Simulation summary

AM05 gives tetragonal MgPb4SSe4 [I4/m, No. 87] (at a pressure of 1.5 GPa) a calculated min. direct gap of 0.943 eV.